Simulation summary

MACE-MPA-0 (machine-learned potential) gives a substitutional Pt impurity at the Bi site (Pt_Bi) (6-fold site) in pilsenite (Bi₄Te₃) (site fraction 1/16) a substitutional energy of 0.35 eV.

r2SCAN+D3(BJ) predicts that P substituting for S (site 5 of 10) in W4MoS10 (R3m) (1 in 30) has a unit cell dimension a of 3.176 Å, a lattice constant c of 91.75 Å, an average distance from the impurity site to the 3 nearest atoms of 2.410 Å and a volume change per atom of -0.724 %.

HSE06 gives a neutral S vacancy (next to 3 Bi and 3 Pb) in Pb2Bi2S3Po2 (P-3m1) (36-atom cell) a computed largest Eg near the Fermi energy of 0.378 eV and a computed electronic gap between occupied and empty levels of 0.301 eV.

rVV10 gives a neutral Ge monovacancy (V_Ge) (site 1 of 5) in Sn₃Ge₅Se₅Te₃ (Pm) (32-site supercell) (remark: doubtful: the cells may differ in a second way, such as a distortion that only some of them made, so their differences needn't come from the stated change) an average nearest-neighbor outward relaxation at the defect site of 0.362 Å and a greatest distance moved by any host atom of 1.165 Å.